r2SCAN gives triclinic Ta₂K₄Se₉ (P-1) a volumetric mass density of 4.25 g/cm3 and a crystal binding energy relative to isolated atoms of 3.88 eV atom⁻¹. r2SCAN predicts that V5B12 (P6/mmm) has a volumetric mass density of 4.89 g/cm3, a formation energy with respect to competing phases of 44 meV per atom, a crystal binding energy relative to isolated atoms of 6.38 eV atom⁻¹ and a N(E_F) of 0.39 per eV per atom. r2SCAN predicts that cubic Zr₁₃Lu₃C₁₄ (Pm-3m) has a volumetric mass density of 7.32 g/cm3, a formation energy with respect to competing phases of 53 meV per atom, a crystal binding energy relative to isolated atoms of 7.32 eV atom⁻¹ and a N(E_F) of 0.24 per eV per atom. r2SCAN+rVV10 predicts that orthorhombic IrTbSe₃ (Pnma) has a volumetric mass density of 9.32 g/cm3 and a formation energy with respect to competing phases of 141 meV per atom. r2SCAN gives triclinic Al₁₅MgCu₄Li₁₃Se₇S₂₅ (P1) a volumetric mass density of 2.72 g/cm3, a formation energy with respect to competing phases of 31 meV per atom and a crystal binding energy relative to isolated atoms of 4.11 eV atom⁻¹. r2SCAN predicts that tetragonal AlGa₂Ti₃ (P4/mmm) has a volumetric mass density of 5.48 g/cm3, a formation energy with respect to competing phases of 7 meV per atom, a crystal binding energy relative to isolated atoms of 4.39 eV atom⁻¹ and a N(E_F) of 0.66 per eV per atom. r2SCAN+rVV10 predicts that trigonal zinc tin phosphide (ZnSnP₂) (P3m1) has a volumetric mass density of 4.99 g/cm3, a formation energy with respect to competing phases of 239 meV per atom, a crystal binding energy relative to isolated atoms of 3.08 eV atom⁻¹ and a N(E_F) of 0.29 per eV per atom. As measured, ZnSnP2 (chalcopyrite, I-42d) has a density of 4.52 g/cm³ (298 K, X-ray). r2SCANh gives monoclinic CuIn₁₅Si₇O₄₀S (Pm) a volumetric mass density of 4.83 g/cm3. r2SCAN+rVV10 predicts that orthorhombic Sn₂SrSe₅ (Pbam) has a volumetric mass density of 5.33 g/cm3, a formation energy with respect to competing phases of 67 meV per atom and a crystal binding energy relative to isolated atoms of 3.66 eV atom⁻¹. r2SCAN+rVV10 gives tetragonal ScCuBaRaO₃Te (P4/nmm) a volumetric mass density of 6.90 g/cm3, a formation energy with respect to competing phases of 45 meV per atom and a crystal binding energy relative to isolated atoms of 5.50 eV atom⁻¹. r2SCAN predicts that FeCo3B2 (Fmm2) has a volumetric mass density of 8.06 g/cm3, a formation energy with respect to competing phases of 46 meV per atom, a crystal binding energy relative to isolated atoms of 5.42 eV atom⁻¹ and a N(E_F) of 0.32 per eV per atom. r2SCAN gives tetragonal Nd₄Si₂O₇S₃ (I4₁/amd) a volumetric mass density of 5.50 g/cm3 and a formation energy with respect to competing phases of -21 meV per atom. r2SCAN+rVV10 predicts that GeSbTe3 (R3m) has a volumetric mass density of 6.38 g/cm3, a formation energy with respect to competing phases of 44 meV per atom, a crystal binding energy relative to isolated atoms of 2.94 eV atom⁻¹ and a N(E_F) of 0.52 per eV per atom. r2SCAN predicts that hexagonal Co₃YGeB (P6/mmm) has a volumetric mass density of 7.77 g/cm3, a formation energy with respect to competing phases of 27 meV per atom, a crystal binding energy relative to isolated atoms of 5.14 eV atom⁻¹ and a N(E_F) of 0.31 per eV per atom. r2SCAN gives monoclinic Ta₂PbO₇ (C2/c) a volumetric mass density of 8.93 g/cm3, a formation energy with respect to competing phases of 42 meV per atom and a crystal binding energy relative to isolated atoms of 6.31 eV atom⁻¹. r2SCAN predicts that rhombohedral Ta₆N₅ (R-3m) has a volumetric mass density of 15.33 g/cm3, a crystal binding energy relative to isolated atoms of 7.69 eV atom⁻¹ and a N(E_F) of 0.165 per eV per atom. r2SCAN gives tetragonal Hg₂Pt₂Ni (I4/mmm) a volumetric mass density of 16.63 g/cm3, a formation energy with respect to competing phases of 152 meV per atom, a crystal binding energy relative to isolated atoms of 3.38 eV atom⁻¹ and a N(E_F) of 0.65 per eV per atom. r2SCAN gives cubic Cu₄HfLi (F-43m) a volumetric mass density of 8.96 g/cm3, a formation energy with respect to competing phases of 39 meV per atom, a crystal binding energy relative to isolated atoms of 4.01 eV atom⁻¹ and a N(E_F) of 0.56 per eV per atom. r2SCAN+rVV10 gives monoclinic Bi₃Lu₅S₁₂ (P2₁/m) a volumetric mass density of 6.28 g/cm3, a formation energy with respect to competing phases of 87 meV per atom and a crystal binding energy relative to isolated atoms of 4.92 eV atom⁻¹. PBEsol gives trigonal IrY₈ (P-3m1) a volumetric mass density of 5.54 g/cm3 and a N(E_F) of 1.62 per eV per atom. r2SCAN+rVV10 gives hexagonal Zn₃Cd (P6₃/mmc) a volumetric mass density of 7.80 g/cm3, a formation energy with respect to competing phases of 74 meV per atom, a crystal binding energy relative to isolated atoms of 1.52 eV atom⁻¹ and a N(E_F) of 0.22 per eV per atom. PBEsol predicts that trigonal Sn₅Mg₂Te₈ (P-3m1) has a volumetric mass density of 5.73 g/cm3, a formation energy with respect to competing phases of 76 meV per atom and a N(E_F) of 0.41 per eV per atom. HSEsol predicts that triclinic TaGa₄Zn₈Sb₃N₁₆ (P1) has a volumetric mass density of 6.73 g/cm3 and a formation energy with respect to competing phases of 21 meV per atom. r2SCAN+U predicts that triclinic Mg₄Fe₈S₇O₃₂SeF₈ (P1) has a volumetric mass density of 3.42 g/cm3 and a formation energy with respect to competing phases of 69 meV per atom.